HfZrO4 [Pc], S on O's site, on the O site with 2 Hf + 1 Zr neighbours at a mean 2.11 Å, net spin 1 μB at charge +3 and 0 μB at charge +2, in a metastable form at charge +2; HSE06 (remark: one charge is never the lowest (negative U); the host also self-traps holes; such energies were too low in their lab check); Franck-Condon photoionization energy for hole release from charge +3: 2.53 eV
alpha-quartz silicon(IV) oxide [P3221, #154], Ge_Si–C_Si pair, net spin 0 μB at charge 0 and 1 μB at charge -1; HSE06 (remark: one charge is never the lowest (negative U); such energies were too low in their lab check); vertical optical transition energy for electron ionization at q = -1: 3.72 eV; vertical optical emission energy, defect to valence band, charge -1 before capture: 4.11 eV